{"formula": "FeCoB2", "sg": "Pmc21", "xc": "r2SCAN+DMFT at 600 K with a fixed double counting, paramagnetic, with an assumed rate for phonons", "dc resistivity ρ at T = 600 K (DMFT) [μΩ·cm]": 148}
{"formula": "FeGeHf", "sg": "P-62m", "xc": "r2SCAN+DMFT at 600 K with a fixed double counting, paramagnetic, with an assumed rate for phonons", "dc resistivity ρ at T = 600 K (DMFT) [μΩ·cm]": 184}
{"formula": "Fe6LuSn6", "sg": "P6/mmm", "xc": "r2SCAN+DMFT at 600 K with a fixed double counting, paramagnetic, with an assumed rate for phonons", "dc resistivity ρ at T = 600 K (DMFT) [μΩ·cm]": 180}
{"formula": "FeCo5Ga2", "sg": "I4/mmm", "xc": "r2SCAN+DMFT at 600 K with a fixed double counting, paramagnetic, with an assumed rate for phonons", "dc resistivity ρ at T = 600 K (DMFT) [μΩ·cm]": 145.8, "paramagnetic-state thermoelectric power at 600 K from dynamical mean-field theory [uV/K]": -2}
{"formula": "BCo3", "sg": "Pnma", "xc": "r2SCAN+DMFT at 600 K with a fixed double counting, paramagnetic, with an assumed rate for phonons", "dc resistivity ρ at T = 600 K (DMFT) [μΩ·cm]": 75}
{"formula": "Mn3CoSi4", "sg": "R3", "xc": "r2SCAN+DMFT at 600 K with a fixed double counting, paramagnetic, with an assumed rate for phonons", "remark": "with mostly assumed scattering", "dc resistivity ρ at T = 600 K (DMFT) [μΩ·cm]": 201}
{"formula": "Mo3MnB4", "sg": "Pm", "xc": "r2SCAN+DMFT at 600 K with a fixed double counting, paramagnetic, with an assumed rate for phonons", "dc resistivity ρ at T = 600 K (DMFT) [μΩ·cm]": 67, "thermopower at 600 K from DMFT [uV/K]": 0.7}
{"formula": "Fe5Ni7", "sg": "P4/mmm", "case": "double counting: fixed, bands: r2scan, kelvin: 600", "xc": "r2SCAN+DMFT at 600 K with a fixed double counting, paramagnetic, with an assumed rate for phonons", "dc resistivity ρ at T = 600 K (DMFT) [μΩ·cm]": 84, "thermopower at 600 K from DMFT [uV/K]": 5.7}
{"formula": "Fe3Ir", "sg": "P4/mmm", "xc": "r2SCAN+DMFT at 600 K with a fixed double counting, paramagnetic, with an assumed rate for phonons", "dc resistivity ρ at T = 600 K (DMFT) [μΩ·cm]": 70, "thermopower at 600 K from DMFT [uV/K]": 2.1}
{"formula": "Mn7Ni9", "sg": "I4/mmm", "xc": "r2SCAN+DMFT at 600 K with a fixed double counting, paramagnetic, with an assumed rate for phonons", "dc resistivity ρ at T = 600 K (DMFT) [μΩ·cm]": 125, "thermopower at 600 K from DMFT [uV/K]": 12.8}
{"formula": "MnNbSi", "sg": "P-62m", "xc": "r2SCAN+DMFT at 600 K with a fixed double counting, paramagnetic, with an assumed rate for phonons", "dc resistivity ρ at T = 600 K (DMFT) [μΩ·cm]": 134}
{"formula": "Mn3Ru", "sg": "P4/mmm", "xc": "r2SCAN+DMFT at 600 K with a fixed double counting, paramagnetic, with an assumed rate for phonons", "dc resistivity ρ at T = 600 K (DMFT) [μΩ·cm]": 98, "paramagnetic-state thermoelectric power at 600 K from dynamical mean-field theory [uV/K]": -1}
{"formula": "full-Heusler Co2GaV", "xc": "r2SCAN+DMFT at 600 K with a fixed double counting, paramagnetic, with an assumed rate for phonons", "dc resistivity ρ at T = 600 K (DMFT) [μΩ·cm]": 151}
{"formula": "TcCo2In4", "sg": "P4/mmm", "xc": "r2SCAN+DMFT at 600 K with a fixed double counting, paramagnetic, with an assumed rate for phonons", "remark": "with mostly assumed scattering", "dc resistivity ρ at T = 600 K (DMFT) [μΩ·cm]": 58}
{"formula": "Ga5Mn4Ru", "sg": "P4/m", "xc": "r2SCAN+DMFT at 600 K with a fixed double counting, paramagnetic, with an assumed rate for phonons", "dc resistivity ρ at T = 600 K (DMFT) [μΩ·cm]": 182, "thermopower at 600 K from DMFT [uV/K]": -0.8}
{"formula": "Co2FeGa", "sg": "Fm-3m", "xc": "r2SCAN+DMFT at 600 K with a fixed double counting, paramagnetic, with an assumed rate for phonons", "dc resistivity ρ at T = 600 K (DMFT) [μΩ·cm]": 201, "thermopower at 600 K from DMFT [uV/K]": -17.7}